Calculated properties

When rhombohedral MnHg4S5 [R3m] is calculated with r2SCAN+rVV10, the magnetic moment per atom is 0.0 μ_B/atom.